Q: What does r2SCAN, initial state alone give for LiAgCdSiS4 (I-4) (element: Ag)?
A: The mean initial-state E_B(Ag 3d5/2) is 366.03 eV and the initial-state ΔE_B of Ag 3d5/2 (max − min over sites) is 0.00 eV.

Q: What does r2SCAN, initial state alone give for Ag2GaBO4 (I-4) (element: Ag)?
A: The mean initial-state E_B(Ag 3d5/2) is 365.41 eV and the initial-state ΔE_B of Ag 3d5/2 (max − min over sites) is 0.55 eV.